First-principles data

monoclinic HfO2 in P21/c, Lu on Hf's site next to W on Hf's site, charge 0, spin 1/2, about C1 symmetry, nucleus: O with 1 W at 1.92 Å, 1 Hf at 2.10 Å and 1 Lu at 2.32 Å, 1.92 Å from the atom with the most spin | HSE06 | principal ¹⁷O hyperfine value (smallest in size) 6.42 MHz | principal ¹⁷O hyperfine value (middle in size) 8.85 MHz | principal ¹⁷O hyperfine value (largest in size) -13.8 MHz | core-polarization part of the isotropic ¹⁷O hyperfine coupling 3.26 MHz